Simulation summary

MnFeCoNiB4 (Pm) by r2SCAN → total magnetic moment per atom 0.0 μB/atom
Mo1 O6 Pb3 (Pnma) by HSE06 → calculated electronic band gap 3.8 eV
(331) fluorite-type thulium dihydride surface by r2SCAN → work function 2.0 eV
Cu1 O1 Tl1 (I-4m2), temperature: 300 by Boltzmann equation in r²SCAN+U → average frequency-normalised phonon broadening at 300 K from r2SCAN+U Boltzmann transport calculations 9.30 %
Al1 Ge2 Li1 P4 (I-4), carriers: holes, per-atom: 0.1 by r2SCAN → superconducting critical temperature T<sub>c</sub> at a hole concentration of 0.1 per atom in r2SCAN 5.9 K, anisotropic T<sub>c</sub> at a doping of 0.1 holes per atom (r2SCAN) 6.2 K, e-ph coupling parameter for 0.1 doped holes per atom using the r²SCAN functional 0.73, r2SCAN logarithmically averaged phonon energy ħω_log at a doping of 0.1 holes per atom 15.3 meV
Bi2 Pd3 (P-6m2) by LDA → total magnetic moment per atom 0.0 μB/atom
Pb4Lu2O7 (P21) by HSE06 → calculated direct band gap 3.10 eV, calculated energy gap including spin-orbit interaction 3.02 eV
pyrite-type SiP2 (Pa-3) by r2SCAN → bulk modulus 120 GPa [measured: SiP2 (phase not stated): bulk modulus = 128.4 GPa (298 K)]
Ba1 Cd4 S5 (P-4m2), wavelength: 355, thickness: 2000, diameter: 80, bias: 5, gap: HSE06, bands: semilocal by a photodiode's simulation (drift-diffusion, with HSE06's gap and AMSET on r²SCAN's bands) → photodiode 3 dB bandwidth 5.32 GHz, quantum efficiency η at λ = 355 nm 100 %, product of 3 dB bandwidth and QE 5.32 GHz, photodiode saturation current density 417.5 A/cm²
Sr2RuC18H18Br6 (P-1) by r²SCAN+rVV10 → atomic volume 12 Å3/atom
B4 Sc1 Ti1 (P6/mmm) by r2SCAN → electrical resistivity due to phonon scattering at 300 K in the direction of highest conductivity, calculated with r²SCAN 6.78 μΩ-cm, resistivity anisotropy ρ<sub>max</sub>/ρ<sub>min</sub> (r2SCAN) 1.17, phonon contribution to the resistivity at 77 K (Ziman formula, r2SCAN meta-GGA) 0.16 μΩ-cm, phonon-limited (1/ρ)(dρ/dT) at T = 300 K 0.561 % per K, Drude momentum relaxation time at T = 300 K calculated with r²SCAN 24.2 fs, Drude plasma frequency calculated with r2SCAN 5.33 eV
O7 Ti1 V2 (P-1), temperature: 300 by r²SCAN+U → phonon thermal conductivity κ<sub>ph</sub> in the direction where it is highest, from the Boltzmann equation with r2SCAN+U at 300 K 2.13 W/(m·K), κ<sub>l</sub>,avg (300 K, isotopically pure, BTE, r²SCAN+U) 1.71 W/(m·K), Γ<sub>4ph</sub>/Γ<sub>total</sub> of heat-carrying phonons at 300 K (r2SCAN+U, BTE) 36.9 %, phonon mean free path at 50% cumulative lattice thermal conductivity at 300 K (BTE, r2SCAN+U) 2.9 nm, κ<sub>ph</sub>,a (300 K, r2SCAN+U BTE) 1.50 W/(m·K), r2SCAN+U phonon thermal conductivity in the b direction at 300 K from the Boltzmann transport equation 1.46 W/(m·K)